At the r²SCAN level, orthorhombic PtRhMoTa (Pmmm, #47) shows a DOS near E<sub>F</sub> (about ±0.2 eV) of 0.467 states/eV per atom and an average Fermi velocity of 6.411 10⁵ m/s.